Computed values

Q: What does PBE+D3(BJ) give for a 2D sheet of NbSSe (P6$_3$mc) (2 layers)?
A: The average DOS within approximately ±0.2 eV of the Fermi level is 0.902 states/eV per atom.

Q: What does PBE give for O substituting for N (site 2 of 2) in δ-MoN (P63mc) (1 in 16)?
A: The average DOS within approximately ±0.4 eV of the Fermi level is 0.375 states/eV per atom.